SevenNet-l3i5 (machine-learned potential) gives LuGa2AlO6 (lutetium gallium aluminum oxide) [R3] (R3 ordered phase, 54% dissimilar pairs) an E_rel (reference: R3 ordering, 46% unlike pairs) of -1.893 meV atom⁻¹. DFT (LDA) gives CdZnSn2O6 (cadmium zinc tin oxide) [R3] (R3 ordered phase, 54% dissimilar pairs) (remark: doubtful: it includes the strain energy of another functional's geometry) an E_rel (reference: R3 ordering, 46% unlike pairs) of 40.77 meV atom⁻¹.